Computed values

| crystal | space group | system | method | remark | result |
|---|---|---|---|---|---|
| monoclinic Cd5HgSe2Te4 | C2 | - | PET-MAD-S 1.6+D3(BJ) (machine-learned potential) | - | volume 33 Å³/atom |
| rhombohedral Pb7STe6 | R-3m | - | GGA-PBEsol | - | calculated direct gap Eg,dir 0.542 eV |
| rhombohedral MnOSc2 | R3m | - | SevenNet-l3i5 (machine-learned potential) | doubtful: it relaxed to a cell whose proportions differ from the given one's by over 8%; without LO-TO splitting | highest optical phonon frequency at Γ 349 cm^-1 |
| Al2In2N2PAs | P1 | - | r²SCAN | - | max. Γ phonon freq. (computed cell) 676.3 cm^-1; enthalpy of mixing ΔH_mix from the I-4 end members In4N2PAs and Al4N2PAs -14.62 meV atom⁻¹ |
| tetragonal Co2PtTi | P4/mmm | -1.5% (001) biaxial strain | GGA-PBEsol | doubtful: the cell isn't fully relaxed; without LO-TO splitting | highest optical phonon frequency at Γ 268 cm^-1 |
| rhombohedral Ba3O9Sc4 | R-3 | +3% (11-20) biaxial strain | r²SCAN | - | unit-cell parameter a 5.897 Å; unit-cell edge length c 24.53 Å; ρ 5.081 g/cc; mean distance to the closest neighbouring atom 2.215 Å; distance from scandium to the closest atom in its first coordination shell 2.076 Å; longest Sc bond length in the first coordination shell 2.308 Å |
| orthorhombic CoIrNi2Si6W2 | Fmm2 | - | HSE | - | calculated E_gap 0.0 eV |
| orthorhombic Al2As3Ga | C222_1 | - | GFN1-xTB (tight binding) | - | Hill shear modulus 28.61 GPa; VRH-averaged elastic modulus E 74.57 GPa; Poisson's ratio from the Hill-averaged bulk and shear moduli 0.303; HV (empirical estimate) 4.321 GPa; longitudinal sound speed in the polycrystalline material 4.852 km/s; transverse sound velocity vt of the polycrystalline aggregate 2.580 km/s |
| orthorhombic Al5InSb6 | C222 | - | PET-OMat-S+D3(BJ) (machine-learned potential) | - | orientation-averaged phonon thermal conductivity at room temperature 15.31 W/m·K; average lattice thermal conductivity of the isotopically pure crystal at room temperature 15.44 W/m·K |
| monoclinic Ga4NbTa3 | Cm | - | r²SCAN+SOC | - | ΔHf -0.3 eV/atom |
| Hf2SSe2Te | P3m1 | - | SCAN+rVV10 | - | N(E) within ~0.2 eV of EF 0.167 states/eV per atom |
| tetragonal InMg4Zn3 | P4/mmm | - | HSE | - | softest optical mode frequency at q = 0 (negative if unstable) 74.36 cm^-1 |